Calculated properties

At the HSE06 level, the P_Si–P_Si complex in alpha-quartz SiO2 (charge +1, spin 1/2, about C1 symmetry, nucleus: O with 1 P at 1.55 Å and 1 Si at 1.67 Å, 4.24 Å from the atom with the most spin) (remark: this charge is never the stable one) shows a smallest-magnitude principal value of the ¹⁷O hyperfine tensor of -2.72 MHz, an intermediate-magnitude principal value of the ¹⁷O hyperfine tensor of -2.88 MHz, an oxygen-17 hyperfine interaction tensor eigenvalue farthest from zero of -11.9 MHz and a core correction A_1c to the ¹⁷O Fermi-contact hyperfine coupling of 2.29 MHz. At the HSE06 level, Mg on Al's site in alpha-Al2O3 (R-3c) (charge +1, spin 1, about C1 symmetry, nucleus: O with 3 Al at 1.86 to 2.04 Å, 6.18 Å from the atom with the most spin) shows a smallest-magnitude principal value of the ¹⁷O hyperfine tensor of 29.6 MHz, an intermediate-magnitude principal value of the ¹⁷O hyperfine tensor of 29.9 MHz, an oxygen-17 hyperfine interaction tensor eigenvalue farthest from zero of -127 MHz and a core correction A_1c to the ¹⁷O Fermi-contact hyperfine coupling of 44.1 MHz. At the HSE06 level, Ti on Hf's site next to a vacancy of O in monoclinic HfO2 (P21/c) (charge 0, spin 1, on the O site with 3 Hf at a mean 2.08 Å, about C1 symmetry, nucleus: O with 4 Hf at 2.12 to 2.32 Å, 4.33 Å from the atom with the most spin) shows a smallest-magnitude principal value of the ¹⁷O hyperfine tensor of -3.55 MHz, an intermediate-magnitude principal value of the ¹⁷O hyperfine tensor of -3.66 MHz, an oxygen-17 hyperfine interaction tensor eigenvalue farthest from zero of -9.28 MHz and a core correction A_1c to the ¹⁷O Fermi-contact hyperfine coupling of 1.11 MHz. At the HSE06 level, the Si_Ga–F_i complex in InGaZnO4 (P2/m) (Ga and Zn ordered in rows, charge +1, spin 1/2, about C1 symmetry, nucleus: O with 1 Ga at 1.82 Å and 1 Zn at 2.00 Å, with the most spin) (remark: a lower, rearranged state exists) shows a smallest-magnitude principal value of the ¹⁷O hyperfine tensor of 56.1 MHz, an intermediate-magnitude principal value of the ¹⁷O hyperfine tensor of 57.3 MHz, an oxygen-17 hyperfine interaction tensor eigenvalue farthest from zero of -244 MHz and a core correction A_1c to the ¹⁷O Fermi-contact hyperfine coupling of 86.7 MHz.